DFT results

H2 adsorbed on Mo(110) precovered with 3.6 Br per nm², 1.12 nm² cell by RPBE//rev-vdW-DF2 (remark: the same calculation in rev-vdW-DF2 missed its lab check on clean surfaces; it may split as it lands) → adsorption energy relative to that on the clean surface (positive = destabilized) 0.06 eV
BH3 on acac-precovered Ru(0001) (2.5 acac/nm²), 1.59 nm² cell, acac: acetylacetonate by rev-vdW-DF2 (remark: this method missed its lab check on clean surfaces; the clean surface's cell may differ in width) → adsorption energy relative to that on the clean surface (positive = destabilized) 0.07 eV